With r²SCAN, we obtain for HfNiIrZn (I-4m2, No. 119) a main component V_zz of the EFG tensor at Hf of -3.42 ×10²¹ V/m², an absolute value of the nuclear quadrupole coupling constant of hafnium of 278 MHz and a highest nuclear quadrupole resonance frequency of hafnium of 59.7 MHz.